Calculated properties

According to HSE06 hybrid DFT, an O vacancy with 2 Y in place of 2 Hf beside it near the interface of monoclinic HfO2(001) on amorphous SiO2 (0.2 Å into the monoclinic HfO2 from interface 1) (remark: one site in one model; the defect moves or rebonds away from this site; involves a charge at which the stack's own anions bond to each other; this method missed its lab check) has a transition level above valence band of monoclinic HfO2 (+2/0) of 0.66 eV.